formula, space group, case, functional, remark, result
the reaction cyclo[CH2CH2CH2CHCH2CH2CHCH]* → cod* + H* on Ir(111), -, "cod: 1,5-cyclooctadiene", r2SCAN+rVV10//rev-vdW-DF2, the same calculation in rev-vdW-DF2 missed its lab check, "ETS − EIS, with the adsorbed reactant as initial state 0.77 eV"
amorphous SiO2 with 4.1 F per nm², -, "reaction aniline → NHPh* + H* (by N-H scission, opening one of the surface's Si-O bonds), 1.45 nm² cell, gas at 10 Pa", transition-state theory on rev-vdW-DF2//r2SCAN+rVV10, this method missed its lab check on sticking probabilities; one patch of a glass that a learned potential made; the slab has a lower form; with estimated vibrations, "log k (base 10, k in s⁻¹) for the surface reaction from the adsorbed state at 250 °C 0.2"
a-HfO2 (6.7 OH/nm²), -, "C atom (bonded to H and 2 C) of intact adsorbed acetylacetone (enol), coverage 0.84 per nm²", r2SCAN ΔSCF on r2SCAN+rVV10 geometries, "not checked against measurements; one small patch, and a learned potential made the glass", ΔBE(C 1s) vs. C bonded to H and 2 C in Hacac(g) -0.47 eV; initial-state part of the C 1s shift (relative to C bonded to H and 2 C in gaseous Hacac) 0.65 eV; final-state (screening) part of the C 1s shift (relative to C bonded to H and 2 C in gaseous Hacac) -1.12 eV
low-density amorphous InGaZnO4 (4.75 g/cm³), -, "O vacancy (charge +1; the missing O was bonded to 3 In; nearest metals In at 1.8 Å, In at 2.0 Å, In at 2.2 Å, Zn at 3.2 Å and Zn at 3.4 Å)", LAK on r2SCAN geometries, not checked against measurements; a learned potential made the glass; this form is never the stable one in HSE06, "In, Ga and H hyperfine-induced ESR width (SD of the full spectrum about its centre) 241.8 mT; second-moment width √M2 of the full In, Ga and H ESR hyperfine envelope omitting the nucleus with the largest share of M2 48.9 mT; unpaired-spin participation ratio relative to the cell size (about 170 atoms) 0.051"
C, Fd-3m, "As_{i}, charge +2, 1 unpaired electron", DFT (PBEsol), "from a small supercell, whose images affect the defect strongly", distance between As and its 4th closest C neighbour 1.78 Å; spring constant along the line from arsenic to the 4th closest carbon atom 26.3 eV/Å²
pristine (100) surface of TiN, -, "reaction C2H5O* + H2O → EtOH + OH* at a full inhibitor layer of ethanol (bound by EtOH → C2H5O* + ½ H2; 6.7 per nm²), 1.78 nm² cell, gas at 10 Pa", transition-state theory on r2SCAN+rVV10, this method missed its lab check on layers' densities and losses; the reference surface relaxed to a lower form, "log10 of the net turnover frequency in s⁻¹ at 150 °C, neglecting competing reactions -0.1; log10 of the net turnover frequency in s⁻¹ at 250 °C, neglecting competing reactions 1.1; log10 of the net turnover frequency in s⁻¹ at 350 °C, neglecting competing reactions 1.8; log10 of the net turnover frequency in s⁻¹ at 450 °C, neglecting competing reactions 2.3"
alpha-Al2O3, -, "Cu_{Al}, charge 0, spin 1, about C3 symmetry, nucleus: Al with 6 O at 1.86 to 1.97 Å, 2.79 Å from the atom with the most spin, mean of 3 alike", r2SCAN on HSE06 geometries, the isotropic part lacks core polarization, ²⁷Al Fermi contact coupling A_iso -4.31 MHz; ²⁷Al dipolar hyperfine coupling b (A∥ = a_iso + 2b) 0.58 MHz
MIM structure with a monoclinic HfO2(010) dielectric and TiN(001) electrodes, -, O atom (bonded to 2 Hf at 1.97 to 2.10 Å and 1 Ti at 2.08 Å; 3.0 Å from the defect's centre; 2.0 Å into the monoclinic HfO2(010) from the electrode's outer plane) at interstitial F (2.0 Å into the monoclinic HfO2(010) from the electrode's outer plane) in a stack, r2SCAN ΔSCF, "atoms' shifts narrowly missed their lab check; one small model of the interface; the stack has a lower, rebuilt form; includes a wider rearrangement of the stack; atoms move off their sites", "ΔBE (O 1s, same atom, with defect minus without) -0.76 eV"
O vacancy near an interface of the HfO2/SiO2/Si(110) stack, -, "0.5 Å into the amorphous SiO2 from interface 1, the upper (110) face of Si against SiO2, total charge 0, reaction: Si-Si + H2 → Si-H + H-Si", RPBE, one path at one site in one model; not checked against measurements, energy change from the isolated neutral site and gaseous H2 to the initial state 1.14 eV; ΔETS vs. neutral site + H2(g) 2.22 eV; EFS relative to neutral site + H2(g) 0.44 eV
second transition state in the aqueous cleavage of the Si-O bond of Si(CH3)2(OH)-OSiH3 (a cluster model of a low-k organosilicate) by water (helped by H3PO4), -, "3 further explicit waters, etchant at 1 mol/L, associative path; at this point: Si-O breaks and H transfer", ωB97M-V/SMD//B3LYP-D4, -, WBI(Si–O_leaving) 0.21; IAO charge on the central Si atom 1.66 e; q_IAO(leaving O) -0.86 e
SiI2N(C(CH3)(NCH(CH3)2))(CH(CH3)2)* → iPr-amd* + SiI2* on the Ni/Si-terminated NiSi(111) surface, -, "iPr-amd: N,N'-diisopropylacetamidinate", RPBE//rev-vdW-DF2, "close to its periodic image, so may depend on the cell's size; further bonds break past the saddle", "ETS − EIS, with the adsorbed reactant as initial state 1.01 eV"
gas-phase DEA channel AuCl(C2H4) + e⁻ → AuCl⁻ + C2H4, -, -, ωB97M-V//ωB97X-D3(BJ), not checked against measurements, thermochemical threshold at 0 K -0.02 eV
"substrate-free Hf0.5Zr0.5O2 film 6 cation layers thick, cut parallel to the (010) plane of the monoclinic P21/c crystal", -, "Hf and Zr in alternate planes, at -1.5% biaxial strain, bare", r2SCAN+rVV10, not checked against measurements, effective coordination number (ECoN) of cation layer 1 from the higher-vacuum-level surface 5.2; effective coordination number (ECoN) of cation layer 2 from the higher-vacuum-level surface 6.5; effective coordination number (ECoN) of cation layer 3 from the higher-vacuum-level surface 6.6; effective coordination number (ECoN) of cation layer 4 from the higher-vacuum-level surface 6.6; effective coordination number (ECoN) of cation layer 5 from the higher-vacuum-level surface 6.4; effective coordination number (ECoN) of cation layer 6 from the higher-vacuum-level surface 5.2
gaseous PbO, -, name: lead monoxide, ωB97M-V//ωB97X-D3(BJ), -, energy of the relaxed cation relative to the cation at the neutral geometry -0.37 eV; E(anion//anion) − E(anion//neutral) -0.06 eV
β-Si3N4, -, "O_{N}, 2c (on the threefold axis) N site, charge -1, no free-carrier scattering, 1e20 defects/cm³", HSE06 (partly with r2SCAN force constants) + T-matrix and Boltzmann transport, the same calculation in r2SCAN missed its lab check on dopants that give free carriers; the defect's scattering is probably a little low; this method makes the pure crystal's conductivity far too high, lattice thermal conductivity perpendicular to the c axis at 300 K 84.9 W/m·K; κph(300 K) along c 167 W/m·K
TaRu, P4/mmm, r2SCAN structure, HSE06 + Boltzmann transport with a constant relaxation time, the same calculation in r2SCAN missed its lab check on Hall coefficients for a constant mean free path; the lattice has imaginary phonons at 295 K in one or more functionals; the mean Hall coefficient's sign depends on the scattering that is assumed, weak-field ordinary Hall coefficient at 295 K with the magnetic field along the a axis -0.156 ×10⁻¹⁰ m³/C; low-field ordinary Hall coefficient RH at 295 K for B ∥ c -0.327 ×10⁻¹⁰ m³/C; orientationally averaged weak-field ordinary Hall coefficient at 295 K -0.213 ×10⁻¹⁰ m³/C